DFT results

| Formula | Symmetry | Theory | Debye temperature Θ_D from the average sound velocity [K] |
|---|---|---|---|
| AuCu2Zn | I4/mmm | DFT (PBEsol) | 252.1 |
| monoclinic Cd2Si2SbPAs2 | C2 | HSE06 hybrid DFT | 302.2 |
| monoclinic Au2Rb4O | C2/m | DFT (PBEsol) | 128.1 |
| orthorhombic CdCuCsSe2 | Cmme | DFT (PBEsol) | 142.8 |
| HfZrO | P3m1 | DFT (PBEsol) | 415.2 |
| monoclinic AlIn4P2Sb3 | Cm | SevenNet-l3i5 (machine-learned potential) | 216.8 |
| orthorhombic Sr2SiO4 | Fddd | DFT (PBEsol) | 365.8 |
| orthorhombic Sc4CS3 | Cmmm | PET-MAD-S 1.6 (machine-learned potential) | 593.7 |